First-principles data

Q: What does r²SCAN give for monoclinic AmCsO4 in P2_1/c, no. 14?
A: The bulk modulus is 46 GPa.

Q: What does r²SCAN give for cubic SnZnPt in F-43m, no. 216?
A: The bulk modulus is 123 GPa.

Q: What does r²SCAN give for CuAl3Sb2Te2 in Pmc21?
A: The bulk modulus is 55 GPa.

Task: estimate the r²SCAN result for cubic Al7Sr4Si16 in P-43n, no. 218.
Answer: bulk modulus 74 GPa

Task: estimate the r²SCAN+rVV10 result for K23Bi9O24 in Cm.
Answer: bulk modulus 32 GPa

Q: What does r²SCAN+U give for KTlTi2V2O10 in Pna21?
A: The bulk modulus is 58 GPa.

Task: estimate the GGA-PBEsol result for Ti5Si2C3 in R-3m.
Answer: bulk modulus 189 GPa

Task: estimate the GGA-PBEsol result for hexagonal RhZrSi in P-62m, no. 189.
Answer: bulk modulus 199 GPa